Calculated properties

trigonal CV2 [P-3m1, no. 164], dilute solid solution of zinc by r2SCAN meta-GGA => enthalpy of solution of Zn substituting for V 2.22 eV, enthalpy of solution of Zn substituting for V at the solubility limit 2.27 eV, volume change per Zn atom substituting for V 1.7 Å³, solute–vacancy binding energy of Zn substituting for V 1.41 eV